First-principles data

1. SnPbGe$_5$Se$_5$Te$_2$ (Imm2): DFT-r2SCAN (remark: doubtful: the cell and its end members may not have kept one structure) mixing enthalpy with respect to Imm2 Sn$_2$Ge$_5$Se$_5$Te$_2$ and Imm2 Pb$_2$Ge$_5$Se$_5$Te$_2$ -0.823 meV atom⁻¹